First-principles data

r²SCAN+rVV10 run on LaCrOS2 (Pnma) finished: density ρ = 5.15 g cm⁻³, energy relative to competing phases = -19 meV atom⁻¹, E_coh = 5.72 eV per atom
r2SCAN meta-GGA run on YFe₂Al (No. 51) finished: density ρ = 5.45 g cm⁻³, energy relative to competing phases = 3 meV atom⁻¹, E_coh = 4.50 eV per atom, DOS at the Fermi level = 0.49 per eV per atom